Calculated properties

InLiO (P4/mmm) by SevenNet-l3i5 (machine-learned potential) => V/N 13.5 Å³/atom